First-principles data

compound  space group  system  theory  remark  result  measured
C2GaTa3  P6_3/mmc, hexagonal  neutral tantalum vacancy (3-fold site), supercell of 48 atoms  PBEsol  -  electronic density of states near the Fermi level (within about 0.4 eV) 0.276 states/eV per atom  -
As5Ga6P  C2, monoclinic  (100) facet, 17.9 Å thick  HSE06  -  IP 5.4 eV  -
Ca2Se4SrY  P2/m, monoclinic  -  MS0  -  electronic density of states near the Fermi level (within about 0.4 eV) 0.268 states/eV per atom  -
C5NbTa2V2  I4/mmm, tetragonal  (110) facet, 4.3 Å thick  HSE06  -  E_vac − EF 3.3 eV  -
Hf10PtSb5  C2, monoclinic  neutral antimony vacancy (next to 10 Hf), supercell of 32 atoms  SCAN+rVV10  -  electronic density of states near the Fermi level (within about 0.4 eV) 0.715 states/eV per atom  -
Nb2S7SeSn2  P3m1, trigonal  neutral niobium vacancy (next to 3 S and 3 Se), supercell of 36 atoms  r2SCAN  -  electronic density of states near the Fermi level (within about 0.4 eV) 0.257 states/eV per atom  -
AuLaS2  C2/m, monoclinic  (010) facet, 11.5 Å thick  HSE03  doubtful: it includes the strain energy of another functional's geometry  E_surf 0.5 J m-2  -
HfZr2Se3Te3  -  As substituting for Te (site 3 of 3) in a sheet, 1 in 9  HSE06  -  electronic density of states near the Fermi level (within about 0.4 eV) 0.105 states/eV per atom  -
Zr2Co2Al  Immm  (100) surface, 8.0 Å film  r2SCAN  -  electronic density of states near the Fermi level (within about 0.2 eV) 0.944 states/eV per atom  -
MgPtPdAl  F-43m  -  MACE-MPA-0 (machine-learned potential)  without LO-TO splitting  highest-frequency Γ mode without LO–TO splitting 288 cm⁻¹  -
C6Hf3NbTa2  P3m1, trigonal  scandium incorporated on the tantalum sublattice (site 1 of 2), substituted fraction x = 1/6  r²SCAN+SOC  -  ΔE_sub -0.7 eV  -
SbTeCl  P3m1  neutral Te interstitial, 27-atom cell, from the pure elements  TM  doubtful: it includes the strain energy of another functional's geometry  energy of formation 1.5 eV  -
GeLaO5Sc  C2/c, monoclinic  barium incorporated on the lanthanum sublattice, substituted fraction x = 1/4  HSE06  -  lattice parameter a 6.921 Å; length of lattice vector b 9.355 Å; cell parameter along the c axis 7.446 Å; average distance from the dopant site to its 7 nearest neighbors 2.748 Å; ΔV/V (per-atom volumes) 3.018 %  -
BaSiO3  P212121  -  PBEsol+D3  -  calculated energy band gap 4.6 eV  -
Cu4Si  I4/m, tetragonal  (110) facet, 11.9 Å thick  rev-vdW-DF2  -  electronic density of states near the Fermi level (within about 0.2 eV) 0.314 states/eV per atom  -
TaCr2S6  P-31m  -  rev-vdW-DF2  -  magnetic moment 0.6 Bohr magnetons per atom  -
scheelite-type ScVO4  I41/a  Pt substituting for V, 1 in 4  r²SCAN+rVV10  -  ΔE_sub 8.9 eV  -
CrS6Ta2  C2/m, monoclinic  two-dimensional crystal, 1-layer-thick film  PBEsol  -  magnetic moment 0.3 Bohr magnetons per atom  -
Br4CsI2KTa  I-4m2, tetragonal  -  TM  -  electronic density of states near the Fermi level (within about 0.4 eV) 0.720 states/eV per atom  -
Cd3Mg3S4Te2  P3m1, trigonal  -  r2SCAN  -  calculated widest band gap in the vicinity of the Fermi level 0.492 eV; calculated energy gap between occupied and unoccupied states 0.492 eV  -
CrAl2  -  (001) film, about 12 Å thick, with In for the outermost Al  r2SCAN  doubtful  E_vac − EF 4.3 eV  -
Ag2Pt3  I4/mmm, tetragonal  (101) facet, 8.3 Å thick  r2SCAN  -  E_surf 1.5 J m-2  -
InPd3Sn2  C2/m, monoclinic  zinc incorporated on the indium sublattice, substituted fraction x = 1/6  SevenNet-0 (machine-learned potential)  -  ΔE_sub 0.3 eV  -
Co2NiAg  P4/mmm  Zn substituting for Ni, 1 in 8  r2SCAN  -  ΔE_sub -0.4 eV  -
AuBi2Y  C2/m, monoclinic  neutral gold vacancy, supercell of 32 atoms  PBEsol  -  electronic density of states near the Fermi level (within about 0.4 eV) 0.465 states/eV per atom  -
Al5Co2IrNi2  P4mm, tetragonal  (110) facet, 4.1 Å thick  r2SCAN  -  E_vac − EF 4.8 eV  -
YSc2Pd4In  R-3m  (10-10) surface, 6.7 Å film  HSE06  -  electronic density of states near the Fermi level (within about 0.2 eV) 0.543 states/eV per atom  -
SiO2 (silicon(IV) oxide)  P2_1/c, monoclinic  (001) facet, 12.3 Å thick  PBEsol  -  IP 8.3 eV  SiO2 (amorphous): ionisation energy 9.4 eV
Fe3O8VZn2  R-3m, rhombohedral  fluorine incorporated on the oxygen sublattice (next to 3 Fe and 1 Zn), substituted fraction x = 1/16  PBEsol  doubtful  electronic density of states near the Fermi level (within about 0.4 eV) 0.554 states/eV per atom; spin polarisation in the vicinity of the Fermi level -45.88 %; net spin magnetisation per cell 25.37 μ_B; largest on-site spin moment 3.605 μ_B  -
In4SbSe3  I4/mmm, tetragonal  (100) facet, 8.8 Å thick  LDA  -  electronic density of states near the Fermi level (within about 0.2 eV) 0.355 states/eV per atom  -
OScTi  P4/nmm, tetragonal  neutral oxygen vacancy, 24-atom supercell, elemental reference states  HSE06  doubtful: it includes the strain energy of another functional's geometry  energy of formation 6.1 eV  -
2H-ScCuO2  P63/mmc  W substituting for Sc, 25% W  r2SCAN  -  lattice parameter a 3.108 Å; cell parameter along the c axis 11.81 Å; average distance from the dopant site to its 6 nearest neighbors 2.179 Å; ΔV/V (per-atom volumes) -3.709 %  -